First-principles data

According to r²SCAN ΔSCF on r²SCAN+rVV10 geometries, a C atom (in C12H31MoN4; bonded to N and 3 C; one of 2 alike) of reacted Mo(NtBu)2(NMe2)2 (turned into C12H31MoN4 (with H from the slab, on O)) on Si(100)-(2×1), with one OH and one H on each dimer, and every OH on the same side of the row (coverage 0.42 per nm²) (remark: not checked against measurements; the surface is metastable, as it has a lower form; other products may be lower) has a core-level C 1s binding-energy shift (relative to C bonded to N and 3 C in gaseous Mo(NtBu)2(NMe2)2) of -0.24 eV, an initial-state part of the C 1s shift (relative to C bonded to N and 3 C in gaseous Mo(NtBu)2(NMe2)2) of 0.57 eV and a final-state (screening) part of the C 1s shift (relative to C bonded to N and 3 C in gaseous Mo(NtBu)2(NMe2)2) of -0.81 eV.
At the HSE06 level, the iron–nitrogen complex (Fe$_\text{Ga}$–N$_\text{i}$) in alpha-gallium nitride (charge 0, spin 2, about Cs symmetry, nucleus: N with 1 N at 1.31 Å, 1 Fe at 1.77 Å and 1 Ga at 1.86 Å, part of the defect, 1.77 Å from the atom with the most spin) shows a net p spin on the atom (in its PAW sphere) of 0.089 electrons.
At the r²SCAN on r²SCAN+rVV10 geometries level, an O atom (bonded to C, and to Al of the surface) of intact adsorbed hexafluoroacetylacetone (enol) on clean Al(111) (areal coverage of 0.91 per square nanometer) shows a Bader charge of O (ground state) of -1.40 e, a Bader charge of O (with the core hole, counting its charge) of -0.83 e and an adsorbate's gain of Bader electrons with the core hole (which overstates the charge transfer) of 0.38.
According to binary-encounter-Bethe (BEB) theory on G0W0 levels//ωB97X-D3(BJ), gaseous InF2(NH2) (name: amidodifluoroindium) (remark: not checked against measurements) has an electron energy at the peak of the ionization cross section of 102 eV.